| Crystal | Case | Functional | Remark | Mean bond length of Sr [Å] | Shortest bond of Sr [Å] | Effective coordination number of Sr | Largest displacement of Sr from its ideal site [Å] | Mean bond length of Sn [Å] | Shortest bond of Sn [Å] |
|---|---|---|---|---|---|---|---|---|---|
| Sr5Sn4O13 (Ruddlesden-Popper) | stress-free, space group Cmc21 | r2SCAN+rVV10 | not checked against measurements | 2.654 | 2.423 | 7.8 | 0.16 | 2.055 | 2.044 |